Computed values

RuTe2(111) on top of hexagonal MoS2(0001); r2SCAN+rVV10; ideal work of separation 0.33 J/m^2; closest atomic contact across the interface 3.36 angstrom; interface dipole potential step ΔV -0.14 eV